Simulation summary

Within DFT (r2SCAN), Pd7Se4 (P2_12_12, No. 18) is found to have an a-axis plasma energy of 2.0 eV, a plasma energy ħω_p in the b direction of 2.2 eV and a c-axis plasma frequency of 2.7 eV.

Within PBEsol+SOC, NaCl-type thorium monophosphide is found to have a free-carrier plasma frequency of 5.6 eV, a root mean square electron velocity on the Fermi surface of 0.65 ×10⁶ m/s, a density of states at the Fermi level for both spins of 0.69 per eV per atom, an electron-phonon interaction constant λel-ph of 0.32, a transport e-ph coupling strength (λtr) of 0.37 and a phonon energy ħω where cumulative λtr(ω) reaches λtr/2 of 13 meV.